Mg$_2$SbAsO$_6$ in No. 63 by DFT-PBEsol => enthalpy of formation -1.95 eV atom⁻¹
AuCNS in No. 160 by DFT (LDA) => enthalpy of formation 0.42 eV atom⁻¹
NaHF$_2$ in No. 58 by DFT-PBEsol => enthalpy of formation -2.28 eV atom⁻¹; vs expt.: NaHF2 (R-3m): formation enthalpy -920.27 kJ/mol, or -2.3845 eV/atom (298 K)
ZnSc$_2$ in No. 63 by SOGGA => enthalpy of formation -0.24 eV atom⁻¹
AlMo$_2$VC$_2$ in No. 194 by DFT-r2SCAN => enthalpy of formation -0.36 eV atom⁻¹
GaInSb$_2$Se$_2$Te$_4$ in No. 6 by DFT (LDA) (remark: doubtful: it includes the strain energy of another functional's geometry) => enthalpy of formation -0.20 eV atom⁻¹
IrPdGe$_2$ in No. 26 by DFT-HSE06 => enthalpy of formation -0.55 eV atom⁻¹
Mo$_5$Ti$_2$Ta in No. 139 by DFT-HSE06 (remark: doubtful: it includes the strain energy of another functional's geometry) => enthalpy of formation -0.06 eV atom⁻¹